DFT results

With GGA-PBE, we obtain for Li4NbO4 (I4/m) (+1.5% biaxial strain in the (001) plane) (remark: doubtful: the k-mesh, or the interpolation on it, may be too coarse) an average DOS within approximately ±0.2 eV of the Fermi level of 0.030 states/eV per atom.
Calculations on As$_2$Ga$_2$InN (P3m1, #156) with GGA-PBEsol yield an average DOS within approximately ±0.2 eV of the Fermi level of 0.122 states/eV per atom.
With DFT-LDA, we obtain for CuGaO$_2$ (copper(I) gallium oxide) (Cmc2$_1$, #36) (remark: doubtful) an average DOS within approximately ±0.2 eV of the Fermi level of 0.153 states/eV per atom.
With r²SCAN, we obtain for CMoNTi (R3m, #160) an average DOS within approximately ±0.2 eV of the Fermi level of 0.371 states/eV per atom and a Fermi-surface average of v$_F$ of 5.443 10⁵ m/s.